DFT (PBEsol) run on TiMo2SiC4 (P3m1, #156) finished: lowest optical phonon at the zone centre (negative if imaginary) = 111.7 cm⁻¹
MACE-MPA-0 (machine-learned potential) run on Ca2ZnO3 (Immm, #71) finished: lowest optical phonon at the zone centre (negative if imaginary) = -120.7 cm⁻¹
HSE06 hybrid DFT run on Au2PdZn (P4/mmm, #123) finished: lowest optical phonon at the zone centre (negative if imaginary) = 77.05 cm⁻¹
DFT (PBEsol) run on TiVN (P4/nmm, #129) finished: lowest optical phonon at the zone centre (negative if imaginary) = 188.6 cm⁻¹, resistivity from phonons at 300 K (in the basal plane) = 13.14 μΩ cm, resistivity from phonons at 300 K (along c) = 21.07 μΩ cm, electron-phonon coupling constant λ = 0.293, electrons' mean free path at 300 K = 8.431 nm
r2SCAN+D4 run on CuPS3 (P42/mnm, #136), +3.6% uniaxial deformation along [001], cell otherwise fixed finished: lowest optical phonon at the zone centre (negative if imaginary) = 42.65 cm⁻¹, mean electronic relative permittivity = 6.632, long-wavelength refractive index (mean over directions) = 2.575
PET-OMAD-S (machine-learned potential) run on Cd5ZnSSe5 (R3, #146), -0.5% (0001) biaxial strain finished: lowest optical phonon at the zone centre (negative if imaginary) = 35.17 cm⁻¹
HSE06+D3(BJ) run on 1T-titanium disulfide, under +1.2% shear between [1-100] and [11-20] finished: lowest optical phonon at the zone centre (negative if imaginary) = 148.8 cm⁻¹
optB88-vdW run on KSnFI2 (P21/m, #11) finished: lowest optical phonon at the zone centre (negative if imaginary) = 30.08 cm⁻¹
DFT-LDA run on Y2PSb (P4/mmm, #123) finished: lowest optical phonon at the zone centre (negative if imaginary) = 81.43 cm⁻¹
r2SCAN meta-GGA run on In3AlPAs3 (Pmm2, #25), P = 1 GPa finished: lowest optical phonon at the zone centre (negative if imaginary) = 47.99 cm⁻¹
r2SCAN meta-GGA run on Fe9Ge (C2/m, #12), P = 10 GPa finished: lowest optical phonon at the zone centre (negative if imaginary) = 143.1 cm⁻¹
PET-OMat-S (machine-learned potential) run on YNiGe2 (R-3m, #166) finished: lowest optical phonon at the zone centre (negative if imaginary) = 141.0 cm⁻¹